- Mn₃Sn [P6₃/mmc, hexagonal], substitutional Bi impurity at the Sn site (Bi_Sn), site fraction 1/6: AM05 D(E) averaged from about 0.4 eV below to about 0.4 eV above EF 1.227 states/eV per atom, spin polarization near the Fermi level 30.68 %, net spin magnetization integrated over the cell 30.27 Bohr magnetons, largest local spin magnetic moment μ_spin 1.704 Bohr magnetons
- PdAl₂ [Fm3̄m, cubic], substitutional Sc impurity at the Al site (Sc_Al), site fraction 1/16: GGA-PBEsol D(E) averaged from about 0.4 eV below to about 0.4 eV above EF 0.416 states/eV per atom
- Ca3ZnAl3Ge2 [P-62m], neutral Zn-on-Ge antisite, 27-atom cell: GGA-PBEsol D(E) averaged from about 0.4 eV below to about 0.4 eV above EF 0.341 states/eV per atom
- In3Te2S2 [P-1]: r²SCAN D(E) averaged from about 0.4 eV below to about 0.4 eV above EF 0.227 states/eV per atom
- TiTaW6 [P4/mmm], Bi substituting for Ta, 1 in 4: r²SCAN D(E) averaged from about 0.4 eV below to about 0.4 eV above EF 0.580 states/eV per atom
- TaV2Ge2 [P4/mbm]: r²SCAN D(E) averaged from about 0.4 eV below to about 0.4 eV above EF 0.708 states/eV per atom
- FeW₇B₄ [C2/m, monoclinic], dopants on nearby sites: HSE D(E) averaged from about 0.4 eV below to about 0.4 eV above EF 0.344 states/eV per atom, spin polarization near the Fermi level -8.53 %, net spin magnetization integrated over the cell 5.219 Bohr magnetons, largest local spin magnetic moment μ_spin 3.052 Bohr magnetons
- CsCl-type VRu, substitutional Zn impurity at the vanadium site (Zn_V), site fraction 1/16: WC D(E) averaged from about 0.4 eV below to about 0.4 eV above EF 1.381 states/eV per atom
- ordered Sn₀.₂₅Ge₀.₇₅ [R3̄m, rhombohedral], neutral Ge-on-Sn antisite defect (Ge_Sn), 32-atom supercell: r²SCAN D(E) averaged from about 0.4 eV below to about 0.4 eV above EF 0.058 states/eV per atom
- BaHf3N4 [P63/mmc], Ti substituting for Hf (site 2 of 2), 1 in 18: r2SCAN+SOC D(E) averaged from about 0.4 eV below to about 0.4 eV above EF 0.271 states/eV per atom
- ordered MgIn₄.₅Ga₀.₅ [P4/mmm, tetragonal]: GGA-PBEsol D(E) averaged from about 0.4 eV below to about 0.4 eV above EF 0.421 states/eV per atom
- UAl2 [Fd-3m], Sr substituting for U, 1 in 8: r²SCAN D(E) averaged from about 0.4 eV below to about 0.4 eV above EF 0.943 states/eV per atom, spin polarization near the Fermi level 48.04 %, largest local spin magnetic moment μ_spin 2.740 Bohr magnetons
- Cr₃Ge [Pm3̄n, cubic], substitutional Ga impurity at the Ge site (Ga_Ge), doped with 25% gallium: LDA D(E) averaged from about 0.4 eV below to about 0.4 eV above EF 0.715 states/eV per atom
- V₆RhPt [Pm3̄, cubic], substitutional Fe impurity at the Rh site (Fe_Rh), site fraction 1/4: vdW-DF-cx D(E) averaged from about 0.4 eV below to about 0.4 eV above EF 1.111 states/eV per atom
- ordered Hf₀.₅Ti₀.₅Zn [Fm3̄m, cubic]: r²SCAN D(E) averaged from about 0.4 eV below to about 0.4 eV above EF 0.532 states/eV per atom
- Ag₃SnSe₃ [R3̄, rhombohedral]: GGA-PBEsol D(E) averaged from about 0.4 eV below to about 0.4 eV above EF 0.313 states/eV per atom
- Hf₃Rh₂PdAl₃ [P31m, trigonal], neutral Hf-on-Al antisite defect (Hf_Al), 27-atom supercell: HSE D(E) averaged from about 0.4 eV below to about 0.4 eV above EF 0.404 states/eV per atom
- Ca₂MgPd₄Sb₃ [P4̄m2, tetragonal], neutral Ca-on-Sb antisite defect (Ca_Sb) (5-fold site), 30-atom supercell: GAM D(E) averaged from about 0.4 eV below to about 0.4 eV above EF 0.436 states/eV per atom
- Ba₄Mg₅La [P4/mmm, tetragonal], neutral H at an interstitial site (Hᵢ), 40-atom supercell: mTASK D(E) averaged from about 0.4 eV below to about 0.4 eV above EF 0.749 states/eV per atom
- ordered YPt₂Ge₁.₅Si₀.₅ [P4̄m2, tetragonal], neutral Ge self-interstitial (Geᵢ), 30-atom supercell: HSEsol D(E) averaged from about 0.4 eV below to about 0.4 eV above EF 0.283 states/eV per atom
- delafossite PtCoO₂, substitutional P impurity at the Co site (P_Co), site fraction 1/7: BEEF-vdW D(E) averaged from about 0.4 eV below to about 0.4 eV above EF 0.441 states/eV per atom, spin polarization near the Fermi level 31.73 %, net spin magnetization integrated over the cell 1.776 Bohr magnetons, largest local spin magnetic moment μ_spin 0.261 Bohr magnetons
- BaSr₂Ag₆ [P6/mmm, hexagonal], substitutional Zn impurity at the Ag site (Zn_Ag), site fraction 1/18: r²SCAN D(E) averaged from about 0.4 eV below to about 0.4 eV above EF 0.417 states/eV per atom
- scandium monotelluride (ScTe) [P6₃/mmc, hexagonal]: LDA D(E) averaged from about 0.4 eV below to about 0.4 eV above EF 0.684 states/eV per atom
- TaW₃ [P4/mmm, tetragonal], substitutional Ti impurity at the W site (Ti_W) (next to 8 W), site fraction 1/24: GGA-PBEsol D(E) averaged from about 0.4 eV below to about 0.4 eV above EF 0.450 states/eV per atom